First-principles data

[r²SCAN+rVV10] bare (110) face of tungsten, dicarbonyl(cyclopentadienyl)cobalt adsorbed, cell footprint 1.13 nm² (remark: the adsorbed molecule has a nearly broken bond): d(C_ads–W_surf), shortest = 2.14 Å, d(Co_ads–W_surf), shortest = 2.57 Å, d(O_ads–W_surf), shortest = 2.10 Å, maximum relative elongation of the molecule's Co–C bonds on adsorption = 110 %, net Bader charge on the adsorbed molecule = -3.18 e